{"compound": "NaInW2O8", "space_group": "P2/c", "system": "gap: HSE06, wavelength: 589, thickness: 500", "method": "r2SCAN with independent particles and HSE06's gap, at 589 nm", "refractive index at 589 nm, if that lies below the direct gap": 2.11, "birefringence at 589 nm, if that lies below the direct gap": 0.064}
{"compound": "(102) orthorhombic TlCaSr surface", "space_group": "Pnma", "method": "GGA-PBEsol", "surface energy [J/m²]": 0.61}